According to HSE06, threefold-coordinated oxygen vacancy adjacent to Si in 4 nm HfO2 on 3 nm SiO2 has an Eb of 0.987 eV.